Pbcn HfO2 (100) slab in vacuum (6 cation layers), orientation referred to a 4.9 Å × 5.7 Å × 5.2 Å cell, in-plane strain εxx = εyy = -1.5%, uncovered faces by one-shot HSE06 on r²SCAN+rVV10 orbitals and geometries (remark: not checked against measurements; the k-mesh can miss a band edge) -> electron affinity from the bulk CBM, averaged over both surfaces 1.98 eV
otherwise H-covered Ge(001) with a (2×1) reconstruction, reaction SiHCl3(g) → SiCl3* + H* (dissociative adsorption) at the two atoms of one dimer (bare Ge and bare Ge), 2.56 nm² slab cell by r²SCAN+rVV10 -> ZPE correction to the activation barrier, relative to the adsorbed state -0.05 eV, ΔE_ZPE of the TS with respect to the separated reactants -0.04 eV, ΔZPE_ads before reaction 0.01 eV, zero-point energy correction to the reaction energy from the separated reactants to the product 0.00 eV
rutile TiO2 with 2 Y for Ti and 1 O vacancy in 8 formula units, lowest arrangement found, stress-free, space group Imm2, the ideal rutile cell's axes a ≤ b, single domain at 0 K and fixed strain by r²SCAN+rVV10 with PBEsol's Born charges and ε∞ (remark: this method missed its lab check; undoped rutile TiO2 comes out much too soft) -> lowest principal static k-value 13.6, middle eigenvalue of ε_static 44.5, maximum principal static relative permittivity 45.1
orthorhombic Au3 Y1 [Pmmn], r²SCAN geometry, a < c < b setting by LAK -> ballistic conductance per unit area across the (111) plane 0.426 ×10¹⁵ S/m²
V_O in a-In-Zn-O (In:Zn = 1:2), simulation cell of 156 atoms, sample ID 7 by HISS + transition-state theory with r²SCAN prefactors (remark: a learned potential made the glass; not checked against measurements; the highest saddle's energy is only estimated) -> log₁₀(D / cm² s⁻¹) in charge state +2 at 100 °C -18.2, log₁₀(D / cm² s⁻¹) in charge state +2 at 200 °C -14.7, log₁₀(D / cm² s⁻¹) in charge state +2 at 300 °C -12.4, log₁₀(D / cm² s⁻¹) in charge state +2 at 400 °C -10.8
gaseous GaCl2(dmae)⁻, doublet, rearranged, anion of: dichloro(2-dimethylaminoethoxo)gallium by ωB97X-D3(BJ) -> zero-point energy correction 3.988 eV
cubic Mo [Im-3m], diffusion of the Ga_Mo-V_Mo complex, path: the lowest for long-range travel by GGA-PBEsol (remark: this method missed its lab check) -> lowest eigenvalue of the saddle-point elastic dipole tensor relative to the orientation-averaged ground state (positive for lattice expansion) -4.9 eV, ΔP2 (ΔP1 ≤ ΔP2 ≤ ΔP3), principal values of the saddle-point elastic dipole minus the orientation-averaged ground-state dipole, positive = expansive 0.4 eV, largest eigenvalue of ΔPij = Pij(saddle) − ⟨Pij(ground state)⟩ averaged over orientations (positive for lattice expansion) 2.6 eV
geminal-silanol-terminated α-quartz SiO2(0001) (9.7 OH nm⁻²), etch step (*O)SiF3 + H2(g) → *OH + SiHF3(g) (H2 breaking the last Si-O back bond; once the site has reacted with 1 HF), periodic slab with a lateral area of 1.44 nm² by HSE06-D3(BJ)//r²SCAN+rVV10 with a ωB97M-V cluster correction (remark: not checked against measurements) -> reactant adsorption energy (negative if bound) -0.10 eV, reaction energy from separated reactants to separated products 1.06 eV, final-state energy relative to the separated reactants (products still adsorbed) 0.65 eV, energy required to desorb the volatile reaction product 0.41 eV
gas-phase reaction ZrCl2 → ZrCl + Cl by a collision-limit estimate on r²SCAN-D4//PBE0-D3(BJ) (remark: not checked against measurements; a ground state's spin is unsure; spin-orbit coupling is treated only roughly) -> log10 of an upper bound on the high-pressure rate constant in s⁻¹ at 200 °C -41.0, log10 of an upper bound on the high-pressure rate constant in s⁻¹ at 300 °C -31.1, log10 of an upper bound on the high-pressure rate constant in s⁻¹ at 400 °C -24.1
saddle point for the gas-phase WOF4 + AlH3 → WH(O)F3 + AlH2F ligand-exchange reaction, 2-step reaction in the singlet state, step 2 by ωB97X-D3(BJ) -> imag. freq. (abs. value) 94 cm-1, sum of Hirshfeld charges on the atoms of the first reactant -0.26 e
reaction 2 Ru(EtCp)2(g) + 3 SiH2I2(g) → Ru2Si3(s) + 4 cyclo[C(CHCH3)CHCHCHCH](g) + 5 H2(g) + 3 I2(g) by r²SCAN+rVV10//rev-vdW-DF2 (remark: this method missed its lab check, putting depositions too far uphill) -> reaction energy without zero-point or thermal corrections 6.50 eV, reaction free energy at 200 °C with each gas at 1 bar 1.16 eV, reaction free energy at 300 °C with each gas at 1 bar 0.21 eV, reaction free energy at 400 °C with each gas at 1 bar -0.75 eV
α-PbO2 form of TiO2 co-doped on the Ti sublattice with 1 Mg and 2 Ta per 16 formula units, most stable configuration found, fully relaxed cell by LDA (remark: the same calculation in r2SCAN+rVV10 missed its lab check; the rutile cell can't hold a distortion that may lower it; these methods wrongly put other TiO2 phases below rutile; the α-PbO2-type cell's phonons weren't tested) -> total-energy difference (this phase minus rutile) -26.5 meV per formula unit
amorphous-phase Ta48Si12N40, melt-and-quench method by GGA-PBEsol (remark: a learned potential made the glass) -> density 12.1 g/cm^3
Zn/Si co-doped rocksalt GaN with 12.5% Zn and 12.5% Si on the cation sites, 0 GPa, Ga36Zn6Si6N48 quasirandom supercell, single configuration by HSE06 on r²SCAN+rVV10 geometries (remark: not checked against measurements) -> VBM relative to wurtzite, aligned at the anions 0.03 eV, E_CBM − E_CBM(wurtzite), aligned at the anions -0.87 eV
a-WO3 surface (4.1 OH nm⁻²) representing the native oxide of tungsten, tetrakis(dimethylamido)hafnium adsorbed on a full inhibitor layer of acetic acid (bound by AcOH + OH* → C2H3O2* + H2O; 3.4 per nm²), lateral cell area: 1.46 nm² by optB88-vdW//r²SCAN+rVV10 (remark: not checked against measurements; may be too low, as electrons probably enter the slab's coarsely sampled conduction band; one patch of a glass that a learned potential made) -> adsorption energy for molecular (undissociated) adsorption, negative if favourable -1.88 eV
O vacancy with added H near the interface of orthorhombic Hf0.5Zr0.5O2(100) on amorphous SiO2, in orthorhombic Hf0.5Zr0.5O2, 0.3 Å from interface 1 by r²SCAN (remark: one site in one model; a metastable level in HSE06; the same calculation in HSE06 missed its lab check) -> ε(+1/0) − E_VBM (orthorhombic Hf0.5Zr0.5O2) 4.21 eV
Si(CH3)3 adsorbed on Cu(111) by rev-vdW-DF2 (remark: this method missed its lab check) -> formation energy referenced to gas-phase CH4, SiH4 and H2 0.19 eV
cubic In2O3, In-site vacancy, defect charge +1, spin quantum number 1, In lattice site coordinated to 6 O, ⟨d⟩ = 2.19 Å, point symmetry approx. C1 by HSE (remark: a lower, rearranged state exists; the state is in doubt) -> total net spin on indium atoms -0.02 electrons, total net spin on oxygen atoms 2.02 electrons
the gas-phase ligand exchange ScCp3 + AlH3 → ScHCp2 + AlH2Cp by PW6B95-D3(BJ)//ωB97X-D3(BJ) (remark: not checked against measurements) -> reaction enthalpy ΔHr (298 K) 33.9 kJ mol⁻¹
tetragonal Si2 W1 [I4/mmm], suspended (110)-oriented film, 1.36 nm in thickness,, 6-layer slab at 300 K, current in the [1-10] direction by RPBE on rescaled r²SCAN geometries (remark: not checked against measurements) -> ballistic conductance per unit width for a Fermi level shift of -0.2 eV 7.33 G₀/nm, ballistic conductance per unit width for a Fermi level shift of -0.1 eV 7.48 G₀/nm, ballistic conductance per unit width for a Fermi level shift of +0.1 eV 7.82 G₀/nm, ballistic conductance per unit width for a Fermi level shift of +0.2 eV 7.86 G₀/nm
gas-phase dissociation GaMe2(SMe)⁺ → GaMe2 + SMe⁺ by ωB97M-V//ωB97X-D3(BJ) (remark: not checked against measurements) -> dissociation energy D_0 4.40 eV
CH3NH adsorbed on Si-terminated Mo5Si3(110) by RPBE//rev-vdW-DF2 (remark: the same calculation in rev-vdW-DF2 missed its lab check) -> formation energy referenced to gas-phase CH4, NH3 and H2 0.42 eV
3C-SiC [F-43m], Sn_i migration, path: the lowest for long-range travel, charge +4 by r²SCAN (remark: not checked against measurements) -> barrier height for migration 4.87 eV
reaction Ru(cymene)(chd)* → Ru(chd)* + cymene* on Ru(0001), chd: 1,3-cyclohexadiene, cymene: p-cymene by rev-vdW-DF2 (remark: this method puts whole depositions too far uphill) -> ΔE_rxn (species adsorbed separately) -2.61 eV
molybdenite (MoS2) [P63/mmc], S-site vacancy adjacent to a S-site vacancy, 2H polytype, at the measured lattice, charge 0, atom: Mo with 4 S at 2.39 Å and 2 Mo at 2.85 Å, 2.3 Å from the defect by HSE06 ΔSCF on r²SCAN geometries (remark: such values missed their lab check, which had only other elements) -> ΔEB(Mo 3d) relative to the perfect crystal -0.10 eV
1,2,4-triazole adsorbed on amorphous Si2N2O with 1.7 NH2, 3.4 OH and 3.4 NH per nm², molecular adsorption, coverage 0.85 nm⁻² by RPBE-D3//r²SCAN+rVV10 (remark: not checked against measurements; one small patch, and a learned potential made the glass; the surface is metastable, as it has a lower form) -> adsorption energy, negative when adsorption is favourable -0.77 eV
amorphous indium gallium zinc oxide with an atomic ratio of In:Ga:Zn = 1:1:4, 13 O atoms (those within 4 Å of the defect) at an O vacancy holding one H (charge +1; as H on metal; the missing O was bonded to 4 Zn; nearest metals Zn at 2.1 Å, Zn at 2.3 Å, Zn at 2.4 Å, Zn at 2.6 Å and Zn at 3.3 Å) by r²SCAN (remark: not checked against measurements; a learned potential made the glass; includes a lasting rearrangement of the glass; without the cell's charged background, about 0.2 eV higher per unit of positive charge) -> site-averaged initial-state O 1s CLBE shift relative to the same sites without the defect 0.20 eV
amorphous indium gallium zinc oxide with an atomic ratio of In:Ga:Zn = 3:1:2, Ga atom (with a share of the trapped electrons; neighbours O at 1.82, 1.94 and 1.96 Å; nearest metal Zn at 2.42 Å; 1.76 Å from the defect) at an O vacancy (charge 0; the missing O was bonded to 1 In, 1 Ga and 2 Zn; nearest metals Ga at 1.8 Å, Zn at 1.9 Å, Zn at 2.4 Å, In at 2.5 Å and In at 3.4 Å) by HSE06 on r²SCAN geometries (remark: such values missed their lab check; a learned potential made the glass) -> ⁷¹Ga quadrupole coupling C_Q (eQV_zz/h) 21.2 MHz, asymmetry parameter of the nuclear quadrupole interaction 0.60
RhAl [Pm-3m] by PBEsol on rescaled r²SCAN geometries (remark: not checked against measurements) -> bulk ballistic conductance per unit area along [010] at 300 K 0.482 ×10¹⁵ S/m²
O⁻ production by DEA to gas-phase MnO(OH)2 with Mn(OH)2 as the neutral fragment by B2GP-PLYP-D3(BJ)//ωB97X-D3(BJ) (remark: not checked against measurements; the double hybrid and the other functionals disagree; spin-contaminated) -> thermochemical threshold Eth(0 K) 0.80 eV
orthorhombic Ni3 Sn1 [Pmmn], top-surface normal (110), J in the surface plane, J ⊥ [001], single crystal, p = 0, b > a setting by r²SCAN + a Boltzmann size-effect model (remark: not checked against measurements; its bulk resistivity comes from a calculation that missed its lab check) -> resistivity at 295 K for a film thickness of 5 nm 20.2 μΩ-cm, resistivity at 295 K for a film thickness of 10 nm 14.3 μΩ-cm, resistivity at 295 K for a film thickness of 20 nm 11.2 μΩ-cm
gaseous BBrI, name: bromoiodoboron by PBE0-D3(BJ)//ωB97X-D3(BJ) -> IP_ad 7.03 eV